Simulation summary

| Crystal | Symmetry | Case | Theory | Integrated spin magnetization in the atom's Voronoi volume [electrons] |
|---|---|---|---|---|
| diamond cubic silicon | Fd3̄m | substitutional Ag, charge -2, spin 1/2, about C1 symmetry, nucleus: Si with 4 Si at 2.36 to 2.37 Å, 3.85 Å from the atom with the most spin | PBEsol on HSE06 geometries | 0.027 |
| 4H-silicon carbide | - | N–H complex (Nᵢ–Hᵢ), 4H polytype, charge +1, spin 1/2, about Cs symmetry, nucleus: Si with 1 N at 1.75 Å and 3 C at 1.84 to 1.88 Å, 1.75 Å from the atom with the most spin | DD-PBE0 on HSE06 geometries | -0.001 |